{"compound": "In6Ga4AsP5Sb4", "space_group": "C2", "method": "PBEsol", "remark": "doubtful: it relaxed to a cell whose proportions differ from the given one's by over 8%", "In₃Ga₂As₃Sb₂–In₃Ga₂P₃Sb₂ mixing energy (I-4m2 endmembers as reference) [meV atom⁻¹]": 1.922}
{"compound": "orthorhombic As₃Ga₄In₆P₃Sb₄", "space_group": "#21", "method": "r²SCAN", "In₃Ga₂As₃Sb₂–In₃Ga₂P₃Sb₂ mixing energy (I-4m2 endmembers as reference) [meV atom⁻¹]": -0.305}
{"compound": "monoclinic As₂Ga₂In₃PSb₂", "space_group": "#5", "method": "r²SCAN", "In₃Ga₂As₃Sb₂–In₃Ga₂P₃Sb₂ mixing energy (I-4m2 endmembers as reference) [meV atom⁻¹]": 1.529}